Calculated properties

PET-MAD-S 1.6 (machine-learned potential) run on Ta2W3Mo2 (space group R-3m) finished: elastic constant C44 = 96.97 GPa, polycrystalline Poisson's ratio ν (Hill average) = 0.291, polycrystalline P-wave velocity = 4.531 km s⁻¹, aggregate shear-wave velocity V_S = 2.458 km s⁻¹, Debye characteristic temperature from elastic data = 321.5 K
DFT (PBEsol) run on Fe2PtNi4 (space group Imm2) finished: magnetic moment = 1.18 μ_B/atom
PET-OMat-S (machine-learned potential) run on In3BSb4 (space group R-3m), at 6 GPa finished: volume = 23.2 Å3/atom
hybrid DFT (HSE06) run on Fe2Co5Ni (space group I4/mmm) (remark: doubtful: the cells may be in different spin or electronic states, so their differences needn't come from the stated change) finished: magnetic moment = 2.07 μ_B/atom
PET-OMat-S (machine-learned potential) run on In4NSb3 (space group I222) finished: ΔE_f = 0.23 eV atom⁻¹
vdW-DF2 run on MoTiSSe3 (space group Pm) finished: DOS within ~0.2 eV of E_F = 0.627 states/eV per atom
HISS run on Nb2Sn3S10 (space group C2/m) finished: computed band-gap energy = 0.57 eV
rev-vdW-DF2 run on SnGeAs4Te8 (space group C2/m) finished: ΔE_f = -0.06 eV atom⁻¹
DFT-LDA run on BaPd2Ga (space group R-3m), -1.5% biaxial strain in the (0001) plane, other dimensions held finished: computed band-gap energy = 0.00 eV
rev-vdW-DF2 run on ZrTiSe2Te2 (space group P-3m1) finished: volume = 25.7 Å3/atom
optPBE-vdW run on Ti4C3Bi (space group R-3m) finished: DOS within ~0.2 eV of E_F = 0.713 states/eV per atom
PET-OMat-S (machine-learned potential) run on Mg4RhAu (space group Cmmm) finished: lowest zone-centre optic mode frequency (negative when imaginary) = 64.43 cm-1
DFT (r2SCAN) run on Cs2RbVF6 (space group P-1) finished: largest local spin magnetic moment μ_spin = 1.850 μ_B
DFT (PBEsol) run on ReSnTeS2Se (space group Cm), +1.5% biaxial strain in the (010) plane finished: DOS within ~0.4 eV of E_F = 0.419 states/eV per atom, strain-induced change in total energy = 2.572 meV/atom, mean in-plane normal stress in the tension-positive convention = 1.168 GPa
DFT (PBEsol) run on Ba2UCuO6 (space group I4/m) finished: volume = 14.5 Å3/atom
DFT (PBEsol) run on Pt7LiCu4 (space group Pmm2) finished: DOS within ~0.4 eV of E_F = 0.723 states/eV per atom